Simulation summary

monoclinic AgSnO5As (#15), (1 1 -1) face, O termination above Sn, from the bulk band edges by HSE06 -> VBM depth below vacuum 7.19 eV